DFT results

When CHC overlayer on tetragonal MoSi2(112) with Si termination (slab area 1.24 × 10⁻¹⁴ cm² per cell) is calculated with r²SCAN+rVV10//rev-vdW-DF2 (remark: not checked against measurements; the surface itself rearranges; at best metastable in rev-vdW-DF2; a forced packing, past saturation), the mean formation energy per adsorbate (12.9 per nm², against CH4(g) and H2(g)) is 4.18 eV. We ran RPBE//rev-vdW-DF2 on adsorbed layer of Ni atoms on Al/Ni-terminated NiAl(110) (slab area 0.94 × 10⁻¹⁴ cm² per cell) (remark: not checked against measurements) and found that its mean formation energy per adsorbate (1.1 per nm², against Ni(s)) is 0.87 eV, its mean formation energy per adsorbate (17.0 per nm², against Ni(s)) is 0.10 eV and its mean formation energy per adsorbate (19.2 per nm², against Ni(s)) is 0.19 eV. When atomic F adlayer on Mo(321) (slab area 1.11 × 10⁻¹⁴ cm² per cell) is calculated with rev-vdW-DF2 (remark: the surface itself rearranges; may be far too high, as forms that rebuild the surface were set aside), the mean formation energy per adsorbate (21.6 per nm², against F2(g)) is -3.49 eV and the mean formation energy per adsorbate (23.4 per nm², against F2(g)) is -3.39 eV. When an adlayer of NH2 on N-terminated ε-TaN(10-11) (1.12 nm² cell) is calculated with RPBE//rev-vdW-DF2 (remark: not checked against measurements; at best metastable in rev-vdW-DF2; a forced packing, past saturation), the mean formation energy per adsorbate (14.3 per nm², against NH3(g) and H2(g)) is 0.35 eV. When the N(CH3)2(ads) layer on TiSi(210) (Si-term., b < c < a) (slab area 0.97 × 10⁻¹⁴ cm² per cell) is calculated with RPBE//rev-vdW-DF2 (remark: not checked against measurements; the surface itself rearranges; a forced packing, past saturation), the mean formation energy per adsorbate (7.2 per nm², against CH4(g), NH3(g) and H2(g)) is 3.89 eV. We ran optB88-vdW//rev-vdW-DF2 on the SiCl(ads) layer on HfSi(210) (Si-term., b < c < a) (slab area 1.07 × 10⁻¹⁴ cm² per cell) (remark: not checked against measurements) and found that its mean formation energy per adsorbate (0.9 per nm², against SiH4(g), HCl(g) and H2(g)) is -1.37 eV, its mean formation energy per adsorbate (3.7 per nm², against SiH4(g), HCl(g) and H2(g)) is -1.41 eV, its mean formation energy per adsorbate (4.7 per nm², against SiH4(g), HCl(g) and H2(g)) is -1.35 eV, its mean formation energy per adsorbate (6.5 per nm², against SiH4(g), HCl(g) and H2(g)) is -1.29 eV, its mean formation energy per adsorbate (9.4 per nm², against SiH4(g), HCl(g) and H2(g)) is -1.09 eV and its mean formation energy per adsorbate (11.2 per nm², against SiH4(g), HCl(g) and H2(g)) is -0.86 eV. We ran optB88-vdW//rev-vdW-DF2 on an adlayer of atomic Al on Al-terminated γ-TiAl(110) (1.37 nm² cell) (remark: not checked against measurements; lies above a mixture of thinner and denser layers in rev-vdW-DF2) and found that its mean formation energy per adsorbate (2.2 per nm², against Al(s)) is -0.08 eV, its mean formation energy per adsorbate (4.4 per nm², against Al(s)) is -0.10 eV, its mean formation energy per adsorbate (6.6 per nm², against Al(s)) is -0.12 eV, its mean formation energy per adsorbate (13.1 per nm², against Al(s)) is -0.12 eV and its mean formation energy per adsorbate (15.3 per nm², against Al(s)) is -0.12 eV. We ran rev-vdW-DF2 on atomic F adlayer on Rh(111) (slab area 1.01 × 10⁻¹⁴ cm² per cell) and found that its mean formation energy per adsorbate (1.0 per nm², against F2(g)) is -2.59 eV, its mean formation energy per adsorbate (4.0 per nm², against F2(g)) is -2.59 eV, its mean formation energy per adsorbate (6.0 per nm², against F2(g)) is -2.55 eV, its mean formation energy per adsorbate (7.9 per nm², against F2(g)) is -2.50 eV, its mean formation energy per adsorbate (9.9 per nm², against F2(g)) is -2.40 eV and its mean formation energy per adsorbate (11.9 per nm², against F2(g)) is -2.32 eV. When Nb overlayer of adatoms on Si-terminated NbSi2(10-12) (slab area 1.53 × 10⁻¹⁴ cm² per cell) is calculated with rev-vdW-DF2 (remark: not checked against measurements; the surface itself rearranges; lies above a mixture of thinner and denser layers in rev-vdW-DF2), the mean formation energy per adsorbate (2.6 per nm², against Nb(s)) is 0.26 eV. We ran RPBE//rev-vdW-DF2 on an adlayer of Me-amd on Al/Rh-terminated RhAl(110) (1.77 nm² cell, Me-amd: N,N'-dimethylacetamidinate) (remark: not checked against measurements; a forced packing, past saturation) and found that its mean formation energy per adsorbate (4.5 per nm², against CH4(g), NH3(g) and H2(g)) is 6.96 eV. When a MeC(NMe)2 adsorbate layer on Ru(10-11) (1.59 nm² cell, Me-amd: N,N'-dimethylacetamidinate) is calculated with r²SCAN+rVV10//rev-vdW-DF2 (remark: not checked against measurements; a forced packing, past saturation), the mean formation energy per adsorbate (4.4 per nm², against CH4(g), NH3(g) and H2(g)) is 3.94 eV. When CHC overlayer on δ-Ni2Si(100) with Ni termination (Miller indices for b < a < c) (slab area 1.05 × 10⁻¹⁴ cm² per cell) is calculated with rev-vdW-DF2 (remark: not checked against measurements), the mean formation energy per adsorbate (6.7 per nm², against CH4(g) and H2(g)) is 3.50 eV and the mean formation energy per adsorbate (7.6 per nm², against CH4(g) and H2(g)) is 3.57 eV. When a layer of adsorbed NH2 on the Si-terminated PtSi(011) slab (axes labelled so that b < a < c) (slab area 1.58 × 10⁻¹⁴ cm² per cell) is calculated with optB88-vdW//rev-vdW-DF2 (remark: not checked against measurements; the surface itself rearranges; lies above a mixture of thinner and denser layers in rev-vdW-DF2), the mean formation energy per adsorbate (7.0 per nm², against NH3(g) and H2(g)) is -0.87 eV and the mean formation energy per adsorbate (7.6 per nm², against NH3(g) and H2(g)) is -0.84 eV. When the C/ZrSi2(021) adatom layer (Si-terminated substrate, axes c < a < b) (slab area 0.92 × 10⁻¹⁴ cm² per cell) is calculated with optB88-vdW//rev-vdW-DF2 (remark: not checked against measurements; the surface itself rearranges; lies above a mixture of thinner and denser layers in rev-vdW-DF2), the mean formation energy per adsorbate (6.6 per nm², against CH4(g) and H2(g)) is 1.84 eV. When an adlayer of iodine atoms on the Si/Ti-terminated (131) facet of TiSi2 in the C54 structure (unit cell with a < b < c) (slab area 1.11 × 10⁻¹⁴ cm² per cell) is calculated with RPBE//rev-vdW-DF2 (remark: not checked against measurements), the mean formation energy per adsorbate (0.9 per nm², against I2(g)) is -1.70 eV, the mean formation energy per adsorbate (1.8 per nm², against I2(g)) is -1.66 eV, the mean formation energy per adsorbate (2.7 per nm², against I2(g)) is -1.64 eV, the mean formation energy per adsorbate (3.6 per nm², against I2(g)) is -1.53 eV, the mean formation energy per adsorbate (4.5 per nm², against I2(g)) is -1.47 eV and the mean formation energy per adsorbate (5.4 per nm², against I2(g)) is -1.42 eV. We ran r²SCAN+rVV10//rev-vdW-DF2 on atomic Cl adlayer on Ir(111) (slab area 1.03 × 10⁻¹⁴ cm² per cell) and found that its mean formation energy per adsorbate (9.7 per nm², against Cl2(g)) is -1.69 eV, its mean formation energy per adsorbate (10.7 per nm², against Cl2(g)) is -1.57 eV, its mean formation energy per adsorbate (11.6 per nm², against Cl2(g)) is -1.45 eV and its mean formation energy per adsorbate (15.5 per nm², against Cl2(g)) is -0.89 eV.